Simulation summary

With r2SCAN ΔSCF on r2SCAN+rVV10 geometries, we obtain for a Cl atom (bonded to Hf of the surface) of reacted SiMeCl3 (split into CH3Cl2Si (on O) and Cl (on Hf)) on amorphous HfO2 with 6.7 OH groups/nm² (θ = 0.84 nm⁻²) (remark: not checked against measurements; one small patch, and a learned potential made the glass; other products may be lower) a core-level Cl 2p3/2 binding-energy shift (relative to Cl bonded to Si in gaseous SiMeCl3) of -4.15 eV, an initial-state part of the Cl 2p3/2 shift (relative to Cl bonded to Si in gaseous SiMeCl3) of -2.65 eV and a final-state (screening) part of the Cl 2p3/2 shift (relative to Cl bonded to Si in gaseous SiMeCl3) of -1.50 eV.
With HSE06 ΔSCF on r2SCAN+rVV10 geometries, we obtain for a Cl atom (in Cl2Si; bonded to Si; one of 2 alike) of reacted SiCl2 (turned into Cl2HOSi (with OH from the slab, on Si)) on (2×1)-reconstructed Si(100) surface with one Si–OH and one Si–H per dimer, all Si–OH on the same side of the row (θ = 0.85 nm⁻²) (remark: not checked against measurements; the surface is metastable, as it has a lower form; other products may be lower) a chemical shift ΔE_b of the chlorine 2p3/2 binding energy relative to chlorine bonded to silicon in SiCl2 vapour of -1.93 eV.
Calculations on a Cl atom (in Cl4Ta; bonded to Ta, and to Ir of the surface; Cl-Ta 2.56 Å, Cl-surface Ir 2.40 Å; one of 2 alike) of reacted TaCl5 (split into Cl4Ta (on Ir and O) and Cl (on Ir)) on Ir(111), with a quarter layer of O in fcc hollows (2×2) (coverage 0.98 per nm²) with PBEsol ΔSCF on r2SCAN+rVV10 geometries (remark: not checked against measurements; other products may be lower) yield a ΔE_B(Cl 2p3/2) + Φ(adsorbate-free surface), relative to the average over 5 Cl bonded to Ta in gaseous TaCl5 of -2.06 eV.
With all-electron r2SCAN ΔSCF on r2SCAN+rVV10 geometries, we obtain for a Cl atom (bonded to As; one of 3 alike) of gaseous arsenic trichloride (AsCl3) (isolated molecule) (remark: its lab check passed, but lacked some of these elements) a chemical shift ΔE_b of the chlorine 2p3/2 binding energy relative to chlorine bonded to hydrogen in HCl vapour of -1.32 eV.
With PBEsol ΔSCF on r2SCAN+rVV10 geometries, we obtain for a Cl atom (bonded to Si, and to Al of the surface; one of 2 alike) of intact adsorbed Si2Cl6 on clean AlN(10-10) (θ = 1.08 nm⁻²) (remark: not checked against measurements; at best metastable, as a reacted form is lower) a chemical shift ΔE_b of the chlorine 2p3/2 binding energy relative to chlorine bonded to silicon in Si2Cl6 vapour of -0.31 eV.
With PBEsol ΔSCF on r2SCAN+rVV10 geometries, we obtain for a Cl atom (in AlCl2; bonded to Al, and to Zr of the surface; accepting an H bond from O) of the adsorbed product of the step O-H* + AlCl3 → O-AlCl2* + HCl on hydroxylated monoclinic ZrO2(001), with 7.5 bridging OH per nm² (coverage 0.93 per nm²) (remark: not checked against measurements; the product may have lower forms) a chemical shift ΔE_b of the chlorine 2p3/2 binding energy relative to chlorine bonded to aluminum in AlCl3 vapour of -2.85 eV.
With r2SCAN ΔSCF on r2SCAN+rVV10 geometries, we obtain for a Cl atom (in BCl2; bonded to B; one of 2 alike) of reacted BCl3 (split into BCl2 (on O) and Cl (on Zn)) on fluorinated wurtzite ZnO(10-10) with 11.9 F per nm² (θ = 0.75 nm⁻²) (remark: not checked against measurements; the surface is metastable, as it has a lower form; other products may be lower) a chemical shift ΔE_b of the chlorine 2p3/2 binding energy relative to chlorine bonded to boron in BCl3 vapour of -0.49 eV, a Cl 2p3/2 CLS in the initial-state approximation, relative to Cl bonded to B in isolated BCl3 molecules of 0.72 eV and a final-state component ΔE_final of the Cl 2p3/2 shift from Cl bonded to B in BCl3 gas of -1.21 eV.
With r2SCAN ΔSCF on r2SCAN+rVV10 geometries, we obtain for a Cl atom (in Cl3Hf; bonded to Hf) of the adsorbed product of the step HfCl4 → HfCl3* + Cl* on pristine Ta(110) (θ = 0.81 nm⁻²) (remark: not checked against measurements; the product may have lower forms; a charge-transfer final state, so the main line may lie higher) a Cl 2p3/2 binding energy shift relative to Cl bonded to Hf in gas-phase HfCl4 (work function of the adsorbate-free surface added) of -2.35 eV and an electronic relaxation part of the work-function-corrected chlorine 2p3/2 XPS shift vs. Cl attached to Hf in HfCl4 vapour (Φ of the adsorbate-free surface added) of -2.14 eV.
Calculations on a Cl atom (in Cl2H2O2V; bonded to V; accepting an H bond from O) of the adsorbed product of the step O-VOCl2* + H2O → O-VCl2(OH)2* (earlier: VOCl3 binds at O-H and loses Cl as HCl) on SiO2(101) (α-cristobalite, single SiOH: 4.9 nm⁻²) (θ = 0.61 nm⁻²) with r2SCAN ΔSCF on r2SCAN+rVV10 geometries (remark: not checked against measurements; the product may have lower forms) yield a chemical shift ΔE_b of the chlorine 2p3/2 binding energy relative to chlorine bonded to vanadium in VOCl3 vapour of -2.09 eV, a Cl 2p3/2 CLS in the initial-state approximation, relative to Cl bonded to V in isolated VOCl3 molecules of -1.37 eV and a final-state component ΔE_final of the Cl 2p3/2 shift from Cl bonded to V in VOCl3 gas of -0.72 eV.
Calculations on a Cl atom (bonded to Si; one of 4 alike) of intact adsorbed SiCl4 on β-Si3N4(10-10) surface with 4.5 NH2 and 4.5 NH groups per nm² (θ = 0.76 nm⁻²) with PBEsol ΔSCF on r2SCAN+rVV10 geometries (remark: not checked against measurements) yield a chemical shift ΔE_b of the chlorine 2p3/2 binding energy relative to chlorine bonded to silicon in SiCl4 vapour of -4.21 eV.
With r2SCAN ΔSCF on r2SCAN+rVV10 geometries, we obtain for a Cl atom (bonded to 3 Cu of the surface) of the adsorbed product of the step AlCl3 → AlCl2* + Cl* on pristine Cu(111) (θ = 1.14 nm⁻²) (remark: not checked against measurements; the product may have lower forms) a Cl 2p3/2 binding energy shift relative to Cl bonded to Al in gas-phase AlCl3 (work function of the adsorbate-free surface added) of -3.28 eV, a Cl 2p3/2 BE shift, initial-state part (adsorbate-free surface WF added, reference: Cl bonded to Al in gas-phase AlCl3) of 0.14 eV and an electronic relaxation part of the work-function-corrected chlorine 2p3/2 XPS shift vs. Cl attached to Al in AlCl3 vapour (Φ of the adsorbate-free surface added) of -3.42 eV.
Calculations on a Cl atom (in Cl2Si; bonded to Si; one of 2 alike) of the adsorbed product of the step SiCl3* → SiCl2* + Cl* (earlier: Si2Cl6 dissociates at its bond to SiCl3; SiCl3 = trichlorosilyl) on bare Ge(100) p(2×2) surface with tilted dimers (θ = 0.78 nm⁻²) with r2SCAN ΔSCF on r2SCAN+rVV10 geometries (remark: not checked against measurements; the product may have lower forms) yield a chemical shift ΔE_b of the chlorine 2p3/2 binding energy relative to chlorine bonded to silicon in Si2Cl6 vapour of -2.51 eV, a Cl 2p3/2 CLS in the initial-state approximation, relative to Cl bonded to Si in isolated Si2Cl6 molecules of -0.65 eV and a final-state component ΔE_final of the Cl 2p3/2 shift from Cl bonded to Si in Si2Cl6 gas of -1.86 eV.
With PBEsol ΔSCF on r2SCAN+rVV10 geometries, we obtain for a Cl atom (bonded to Si of the surface; one of 2 alike) of reacted PCl3 (split into P (on Co and Si), 2 × Cl (on Si) and Cl (on Co and Si)) on bare CoSi2(111), ending in a Si-Co-Si trilayer (coverage 0.91 per nm²) (remark: not checked against measurements; other products may be lower) a Cl 2p3/2 binding energy shift relative to Cl bonded to P in gas-phase PCl3 (work function of the adsorbate-free surface added) of -2.78 eV.
With HSE06 ΔSCF on r2SCAN+rVV10 geometries, we obtain for a Cl atom (bonded to Hf, and to Ga of the surface) of intact adsorbed HfCl4 on clean In0.5Ga0.5As(110) (θ = 0.69 nm⁻²) (remark: not checked against measurements; the alloy is an ordered stand-in) a chemical shift ΔE_b of the chlorine 2p3/2 binding energy relative to chlorine bonded to hafnium in HfCl4 vapour of -2.37 eV.
Calculations on a Cl atom (bonded to Al; one of 3 alike) of intact adsorbed AlCl3 on Si0.5Ge0.5(100), with OH on each dimer's Si and H on its Ge, on alternate sides of the row (coverage 0.82 per nm²) with HSE06 ΔSCF on r2SCAN+rVV10 geometries (remark: not checked against measurements; one random arrangement of the alloy) yield a chemical shift ΔE_b of the chlorine 2p3/2 binding energy relative to chlorine bonded to aluminum in AlCl3 vapour of -2.61 eV.
Calculations on a Cl atom (bonded to Ga of the surface) of reacted Si2Cl6 (split into Cl5Si2 (on As) and Cl (on Ga)) on clean GaAs(110) (θ = 0.74 nm⁻²) with r2SCAN ΔSCF on r2SCAN+rVV10 geometries (remark: not checked against measurements; other products may be lower) yield a chemical shift ΔE_b of the chlorine 2p3/2 binding energy relative to chlorine bonded to silicon in Si2Cl6 vapour of -3.53 eV, a Cl 2p3/2 CLS in the initial-state approximation, relative to Cl bonded to Si in isolated Si2Cl6 molecules of -1.57 eV and a final-state component ΔE_final of the Cl 2p3/2 shift from Cl bonded to Si in Si2Cl6 gas of -1.96 eV.